Calculated properties

Calculations on Al on an interfacial Si site (coincidence interface, Si-terminated CoSi₂(111) / Ta-terminated WC-type TaN(0001)) (one solute atom per 0.86 nm², matched at 7:12 surface cells, rotated by 10.9°, TaN strained by -2.2% and -2.2%) with DFT-PBEsol (remark: not checked against measurements; an idealized interface, with no sites tried inside the TaN) yield a solute binding energy at the most stable site relative to a substitutional site in bulk CoSi₂, negative if bound of -0.36 eV.

Calculations on Ti replacing Si at the coincidence-lattice interface between Si-terminated CoSi₂(111) and β-Si₃N₄(0001) (substituting for Si 0.7 Å from the interface plane, one solute atom per 0.49 nm², matched at 4:1 surface cells, rotated by 0°, Si3N4 strained by -1.2% and -1.2%) with DFT-r2SCAN (remark: not checked against measurements; an idealized interface, with no sites tried inside the Si3N4) yield an E_seg vs. substitutional solute in bulk CoSi₂ (E_seg < 0: segregation favored) of -0.33 eV.

Calculations on Zn substituting for Si at the Σ11 (113)[1-10] symmetric tilt grain boundary in fluorite CoSi2 (substituting for Si 1.6 Å from the boundary plane, one solute atom per 0.94 nm²) with DFT-r2SCAN (remark: not checked against measurements) yield an E_seg vs. substitutional solute in bulk CoSi₂ (E_seg < 0: segregation favored) of -0.89 eV.